Simulation summary

Ba2NiZnN (space group P4/mmm) by DFT-r2SCAN => mean Bader basin volume V<sub>Bader</sub> of Ba 27.4 Å³, mean Bader basin volume V<sub>Bader</sub> of Ni 19.7 Å³, mean Bader basin volume V<sub>Bader</sub> of Zn 31.3 Å³, mean Bader basin volume V<sub>Bader</sub> of N 14.6 Å³
rubidium palladium selenide (RbPdSe) (space group C2/m) by r²SCAN+rVV10 => distance between the nearest palladium and selenium atoms 2.44 Å, distance between the nearest rubidium and palladium atoms 3.31 Å
LaYS<sub>3</sub> (lanthanum yttrium sulfide) (space group Pnma) by r²SCAN+rVV10 => average partial charge on lanthanum by Bader partitioning 1.96 e, average partial charge on yttrium by Bader partitioning 2.02 e, average partial charge on sulfur by Bader partitioning -1.33 e
Sr4CuAg3 (space group Pmm2) by DFT-r2SCAN => average partial charge on strontium by Bader partitioning 1.27 e, average partial charge on copper by Bader partitioning -1.16 e, average partial charge on silver by Bader partitioning -1.31 e
gold tin telluride (Au<sub>2</sub>SnTe) (space group P2<sub>1</sub>/m) by r²SCAN+rVV10 => gold 5d density of states at the Fermi energy per eV per gold atom 0.088, tin 5s density of states at the Fermi energy per eV per tin atom 0.095, tin 5p density of states at the Fermi energy per eV per tin atom 0.27, tellurium 5s density of states at the Fermi energy per eV per tellurium atom 0.020, tellurium 5p density of states at the Fermi energy per eV per tellurium atom 0.34
K<sub>2</sub>ThSb<sub>2</sub>O<sub>6</sub> (space group P-3m1) by DFT-HSE06 => calculated E<sub>gap</sub> 4.4 eV
Mg<sub>3</sub>MnO<sub>2</sub>(BO<sub>3</sub>)<sub>2</sub> (space group C2/m) by r²SCAN+U shifted to the HSE06 gap => photon energy hν at the 1 per micron onset of direct absorption 2.88 eV, calculated absorption threshold measured from the band-gap energy 0.11 eV, photon energy hν at the 10 per micron onset of direct absorption 3.06 eV, coefficient of direct absorption for 589 nm light 0.00 per μm, theoretical maximum power conversion efficiency of a 0.5 μm thick solar cell from direct absorption 5.7 %
Fr<sub>2</sub>OsBrClF<sub>4</sub> (space group Fmm2) by DFT-r2SCAN => maximum sphere-projected spin moment 0.98 Bohr magnetons